At the HSE06 (partly with r2SCAN force constants) + T-matrix and Boltzmann transport level, Ga on the C site in 4H-silicon carbide (4H structure, defect on C_h with net charge +1 and 2 unpaired electrons, carrier scattering not included, 1e20 defects per cm³, mean over crystal directions) (remark: the same calculation in r2SCAN missed its lab check on dopants that give free carriers; leaves out scattering by the defect's spin or reorientation; from a small supercell, whose images affect the defect strongly) shows a κ_L (300 K, defect mass perturbation only) of 218 W m⁻¹ K⁻¹.